## aqueous equilibrium [Fe(H2O)6]²⁺ + C2H4O7P2⁴⁻ ⇌ [Fe(C2H4O7P2)(H2O)4]²⁻ + 2 H2O, ligand, in any protonation state: 1-hydroxyethane-1,1-diphosphonate
ωB97M-V/SMD//B3LYP-D4 with no outer waters results
remark: this method missed its lab check; the method's mean absolute error on like measurements is 8.1 log units
log10 of the binding constant at 25 °C: 28.1
standard Gibbs energy of reaction at 25 °C: -160.3 kJ/mol

## complexation equilibrium [Ag(H₂O)₅]⁺ + NO₃⁻ ⇄ [Ag(NO₃)(H₂O)₃] + 2 H₂O in water, ligand, in any protonation state: nitrate
r2SCAN-D4/SMD//B3LYP-D4 with no outer waters results
remark: the same calculation in ωB97M-V/SMD missed its lab check; the method's mean absolute error on like measurements is 8.8 log units; a structure keeps a stray imaginary mode
log10 of the binding constant at 25 °C: 1.5

## binding of Cl⁻ to [AgCl(H₂O)₃] in water to give [AgCl₂]⁻ and 3 H₂O
r2SCAN-D4/SMD//B3LYP-D4 with 12 explicit outer waters results
remark: the same calculation in ωB97M-V/SMD missed its lab check; the method's mean absolute error on like measurements is 1.9 log units
log10 of the binding constant at 25 °C: 2.7

## displacement of one H₂O from aqueous [In(H₂O)₆]³⁺ by SO₃²⁻ to form [In(SO₃)(H₂O)₅]⁺, ligand, in any protonation state: sulfite
r2SCAN-D4/SMD//B3LYP-D4 with 12 explicit outer waters results
remark: the same calculation in ωB97M-V/SMD missed its lab check; the method's mean absolute error on like measurements is 1.9 log units
log10 of the binding constant at 25 °C: 8.6

## aqueous-phase ligand exchange equilibrium [Ir(H₂O)₆]³⁺ + NH₂OH ⇄ [Ir(NH₂OH)(H₂O)₅]³⁺ + H₂O, ligand, in any protonation state: hydroxylamine
r2SCAN-D4/SMD//B3LYP-D4 with no outer waters results
remark: the same calculation in ωB97M-V/SMD missed its lab check; the method's mean absolute error on like measurements is 8.8 log units
log10 of the binding constant at 25 °C: 13.8

## the aqueous equilibrium [Cu(H2O)6]²⁺ + C7H5N2⁻ ⇌ [Cu(C7H6N2)(OH)(H2O)4]⁺ + H2O, ligand, in any protonation state: benzimidazole
ωB97M-V/C-PCM//B3LYP-D4 with no outer waters results
remark: the same calculation in ωB97M-V/SMD missed its lab check
log10 of the binding constant at 25 °C: 18.2

## reaction [ZrCl₅(H₂O)]⁻ + Cl⁻ ⇌ [ZrCl₆]²⁻ + H₂O in aqueous solution
PBE0-D3(BJ)/SMD//B3LYP-D4 with no outer waters results
remark: the same calculation in ωB97M-V/SMD missed its lab check; the method's mean absolute error on like measurements is 8.8 log units
log10 of the binding constant at 25 °C: 4.8

## the aqueous equilibrium [Hg(NH3)2(H2O)2]²⁺ + NH3 ⇌ [Hg(NH3)3(H2O)2]²⁺
ωB97M-V/SMD//B3LYP-D4 with 12 explicit outer waters results
remark: this method missed its lab check; the method's mean absolute error on like measurements is 1.8 log units
log10 of the binding constant at 25 °C: 3.2
standard Gibbs energy of reaction at 25 °C: -18.0 kJ/mol

## reaction [GeCl₅(H₂O)]⁻ + Cl⁻ ⇌ [GeCl₆]²⁻ + H₂O in aqueous solution
r2SCAN-D4/SMD//B3LYP-D4 with 12 explicit outer waters results
remark: the same calculation in ωB97M-V/SMD missed its lab check; the method's mean absolute error on like measurements is 1.9 log units
log10 of the binding constant at 25 °C: -8.2

## reaction [CrF₄(H₂O)₂]⁻ + F⁻ ⇌ [CrF₅(H₂O)]²⁻ + H₂O in aqueous solution
r2SCAN-D4/SMD//B3LYP-D4 with no outer waters results
remark: the same calculation in ωB97M-V/SMD missed its lab check; the method's mean absolute error on like measurements is 8.8 log units
log10 of the binding constant at 25 °C: 10.5

## complex formation in water ([ZrCl₃(H₂O)₄]⁺ + Cl⁻ ⇄ [ZrCl₄(H₂O)₂] + 2 H₂O)
ωB97M-V/SMD//B3LYP-D4 with 12 explicit outer waters results
remark: this method missed its lab check; the method's mean absolute error on like measurements is 1.8 log units
log10 of the binding constant at 25 °C: -6.5
standard Gibbs energy of reaction at 25 °C: 37.3 kJ/mol

## displacement of 2 H₂O from [Cd(H₂O)₇]²⁺(aq) by C₃H₄N₂(aq) to form [Cd(C₃H₄N₂)(H₂O)₅]²⁺(aq), ligand, in any protonation state: pyrazole
DLPNO-CCSD(T)/CBS//B3LYP-D4 plus ωB97M-V/SMD solvation with no outer waters results
remark: the same calculation in ωB97M-V/SMD missed its lab check; the method's mean absolute error on like measurements is 9.5 log units
log10 of the binding constant at 25 °C: 3.2

## [Fe(H₂O)₆]³⁺ + H₂PO₂⁻ ⇌ [Fe(H₂PO₂)(H₂O)₅]²⁺ + H₂O in water, ligand, in any protonation state: hypophosphite
LC-ωPBE-D3(BJ)/SMD//B3LYP-D4 with no outer waters results
remark: the same calculation in ωB97M-V/SMD missed its lab check; the method's mean absolute error on like measurements is 8.8 log units
log10 of the binding constant at 25 °C: 14.3

## aqueous equilibrium [Bi(NH3)3(H2O)3]³⁺ + NH3 + H2O ⇌ [Bi(NH3)4(H2O)4]³⁺
ωB97M-V/C-PCM//B3LYP-D4 with no outer waters results
remark: the same calculation in ωB97M-V/SMD missed its lab check
log10 of the binding constant at 25 °C: 7.6

## aqueous-phase ligand exchange equilibrium [In(NH₃)₄(H₂O)₂]³⁺ + NH₃ ⇄ [In(NH₃)₅(H₂O)]³⁺ + H₂O
PBE0-D3(BJ)/SMD//B3LYP-D4 with no outer waters results
remark: the same calculation in ωB97M-V/SMD missed its lab check; the method's mean absolute error on like measurements is 8.8 log units
log10 of the binding constant at 25 °C: 4.7

## solution equilibrium F^- + [Ga(H₂O)₆]^3+ <=> [GaF(H₂O)₅]^2+ + H₂O with water as the solvent
ωB97M-V/SMD//B3LYP-D4 with 12 explicit outer waters results
remark: this method missed its lab check; the method's mean absolute error on like measurements is 1.8 log units
log10 of the binding constant at 25 °C: 6.8
standard Gibbs energy of reaction at 25 °C: -38.8 kJ/mol

## aqueous-phase ligand exchange equilibrium [Ga(H₂O)₆]³⁺ + C₃H₃NS ⇄ [Ga(C₃H₃NS)(H₂O)₅]³⁺ + H₂O, ligand, in any protonation state: thiazole
ωB97M-V/SMD//B3LYP-D4 with 12 explicit outer waters results
remark: this method missed its lab check; the method's mean absolute error on like measurements is 1.8 log units
log10 of the binding constant at 25 °C: 6.1
standard Gibbs energy of reaction at 25 °C: -34.6 kJ/mol

## aqueous equilibrium [HfF4(H2O)2] + F⁻ ⇌ [HfF5(H2O)2]⁻
ωB97M-V/SMD//B3LYP-D4 with 12 explicit outer waters plus a DLPNO-CCSD(T) correction found without them results
remark: the same calculation in ωB97M-V/SMD missed its lab check; the method's mean absolute error on like measurements is 2.3 log units
log10 of the binding constant at 25 °C: 7.2

## association of [Mn(H₂O)₆]²⁺ and NH₃ yielding [Mn(NH₃)(H₂O)₆]²⁺ in aqueous medium
LC-ωPBE-D3(BJ)/SMD//B3LYP-D4 with no outer waters results
remark: the same calculation in ωB97M-V/SMD missed its lab check; the method's mean absolute error on like measurements is 8.8 log units
log10 of the binding constant at 25 °C: -0.2

## reaction [MoF₅(H₂O)]⁻ + F⁻ ⇌ [MoF₆]²⁻ + H₂O in aqueous solution
PBE0-D3(BJ)/SMD//B3LYP-D4 with no outer waters results
remark: the same calculation in ωB97M-V/SMD missed its lab check; the method's mean absolute error on like measurements is 8.8 log units
log10 of the binding constant at 25 °C: 14.3

## the aqueous equilibrium [Co(NH3)3(H2O)3]³⁺ + NH3 ⇌ [Co(NH3)4(H2O)2]³⁺ + H2O
r2SCAN-D4/SMD//B3LYP-D4 with no outer waters results
remark: the same calculation in ωB97M-V/SMD missed its lab check; the method's mean absolute error on like measurements is 8.8 log units; a species may have a lower form
log10 of the binding constant at 25 °C: 9.1

## aqueous-phase ligand substitution step [Ni(NH₃)₂(H₂O)₄]²⁺ + NH₃ ⇄ [Ni(NH₃)₃(H₂O)₃]²⁺ + H₂O
r2SCAN-D4/SMD//B3LYP-D4 with 12 explicit outer waters results
remark: the same calculation in ωB97M-V/SMD missed its lab check; the method's mean absolute error on like measurements is 1.9 log units
log10 of the binding constant at 25 °C: 3.5

## reaction [Zn(H₂O)₆]²⁺ + C₄H₅NO₄²⁻ ⇌ [Zn(C₄H₅NO₄)(H₂O)₃] + 3 H₂O in aqueous solution, ligand, in any protonation state: L-aspartate
PBE0-D3(BJ)/SMD//B3LYP-D4 with no outer waters results
remark: the same calculation in ωB97M-V/SMD missed its lab check; the method's mean absolute error on like measurements is 8.8 log units
log10 of the binding constant at 25 °C: 19.7

## the aqueous equilibrium [Sn(NH3)(H2O)5]²⁺ + NH3 ⇌ [Sn(NH3)2(H2O)2]²⁺ + 3 H2O
r2SCAN-D4/SMD//B3LYP-D4 with no outer waters results
remark: the same calculation in ωB97M-V/SMD missed its lab check; the method's mean absolute error on like measurements is 8.8 log units
log10 of the binding constant at 25 °C: 7.0